Computed values

low-density non-crystalline InGaZnO4 (mass density 5.53 g/cm³), In atom (bonded to 6 O; 3.10 Å from the defect) at interstitial H (charge -1; as a hydroxyl; nearest metals In at 2.5 Å, Ga at 2.6 Å, In at 2.8 Å, In at 2.8 Å and Zn at 2.9 Å) by HSE06 on r2SCAN geometries (remark: such values missed their lab check, which had only other elements; a learned potential made the glass; it may ionize in a larger cell; metals trap two of the electrons, and in HSE06 such forms are almost never as stable as charge +1) => quadrupole coupling C_Q of ¹¹⁵In -105 MHz
amorphous SiO2 with 4.1 OH/nm², reaction O-H* + MoO2Cl2 → O-MoO2Cl* + HCl at a full inhibitor layer of 1,3-dimethylimidazol-2-ylidene (bound by IMe + H* → C5H9N2*; 0.7 per nm²), 1.45 nm² cell by optB88-vdW//r2SCAN+rVV10 (remark: not checked against measurements; includes a rearrangement of the surface; one patch of a glass that a learned potential made; the slab has a lower form) => reaction energy (from the separated reactants to the separated products) -0.10 eV